Computed values

Crystal & Symmetry & Functional & Bulk modulus [GPa] \\
\hline
rhombohedral Li$_2$Hf$_3$Te$_7$ & R3 & DFT (r2SCAN) & 26 \\
tetragonal CdTa$_2$O$_6$ & P4$_2$/mnm & DFT (r2SCAN) & 204 \\
monoclinic Cs$_2$TiCl$_4$ & C2/c & r²SCAN+U & 15 \\
monoclinic Ba$_2$LaReO$_6$ & P2$_1$ & DFT (r2SCAN) & 113 \\
tetragonal Be$_4$TeSe$_3$ & I-42m & DFT (r2SCAN) & 73 \\
orthorhombic BaVO$_2$(SeO$_3$)F & Pbca & DFT (r2SCAN) & 44 \\
orthorhombic CsSbSe$_3$ & Immm & r²SCAN+rVV10 & 13 \\
ScAu2Zn & Fm-3m & DFT (r2SCAN) & 122 \\
MgV2O4(OH)4 & C2 & r²SCAN+rVV10 & 53 \\
Mo2Sb2O11 & R32 & r²SCAN+rVV10 & 38 \\
Li4ScHf2N5 & P21/m & DFT (r2SCAN) & 153 \\
orthorhombic InGa$_3$As$_3$P & Pmn2$_1$ & r²SCAN+rVV10 & 74 \\
orthorhombic NaCd$_2$ScHf$_2$S$_8$ & P222$_1$ & r²SCAN+rVV10 & 70 \\
monoclinic Na$_4$LiCu$_5$O$_6$F$_2$ & P2$_1$/m & r²SCAN+U & 54 \\
orthorhombic InGaN$_2$ & Pna2$_1$ & r²SCAN+rVV10 & 170 \\
orthorhombic Sm$_2$ZrS$_5$ & Pnma & DFT (r2SCAN) & 88 \\
monoclinic ErMo$_{15}$C$_8$ & Cm & DFT (r2SCAN) & 279 \\
NaMoO3 & Pnma & DFT (r2SCAN) & 141 \\
Nb4KrF22 & P1 & r²SCAN+rVV10 & 15 \\
cubic K$_3$Zn$_4$InF$_{12}$ & Im-3m & r²SCAN+rVV10 & 89 \\
monoclinic Cu(HSO$_4$)$_2$ & P2$_1$/c & r²SCAN+U+rVV10 & 35 \\
monoclinic (H$_3$O)$_2$(NO$_2$)(NO$_3$)$_3$ & P2$_1$ & r²SCAN+rVV10 & 13 \\